Simulation summary

r2SCAN meta-GGA gives InGa₂Al₃As₆ in Pmm2 a unit-cell parameter a of 4.057 Å, a unit-cell parameter b of 12.19 Å and a c-axis length of 5.749 Å.

r2SCAN meta-GGA predicts that MgTa₂S₄ in Imm2 has a unit-cell parameter a of 3.346 Å, a unit-cell parameter b of 13.38 Å and a c-axis length of 5.736 Å.

r2SCAN meta-GGA gives a Sr atom occupying a Sc lattice site (site 2 of 2) in Y₃ScO₆ in R3̄ (1 in 4) a unit-cell parameter a of 9.600 Å, a c-axis length of 10.93 Å, an average distance from the dopant site to its 6 nearest neighbors of 2.436 Å and a per-atom volume change ΔV/V0 of 2.788 %.

r2SCAN meta-GGA gives Zr₂Sn in Pnma a unit-cell parameter a of 6.002 Å, a unit-cell parameter b of 4.842 Å, a c-axis length of 9.225 Å, a density ρ of 7.462 g cm⁻³, a mean nearest-neighbor separation of 3.007 Å and a smallest interatomic separation of 3.003 Å.

r2SCAN meta-GGA predicts that ZrNiCuAl in F-43m has a unit-cell parameter a of 6.139 Å.

r2SCAN meta-GGA predicts that a Co atom occupying a Ni lattice site (site 3 of 3) in Ba₆Ni₅O₁₅ in R32 (1 in 5) has a unit-cell parameter a of 9.941 Å, a c-axis length of 12.69 Å, an average distance from the dopant site to its 6 nearest neighbors of 1.895 Å and a per-atom volume change ΔV/V0 of -0.132 %.

HSE06 hybrid DFT gives a Cu atom occupying a Li lattice site in rhombohedral lithium metaniobate in R3c (7.14% Cu) a unit-cell parameter a of 5.143 Å, a c-axis length of 13.86 Å, an average distance from the dopant site to its 6 nearest neighbors of 2.392 Å and a per-atom volume change ΔV/V0 of 0.555 %.

r2SCAN meta-GGA predicts that In3Al2PSb4 in R3m has a unit-cell parameter a of 4.438 Å and a c-axis length of 54.26 Å.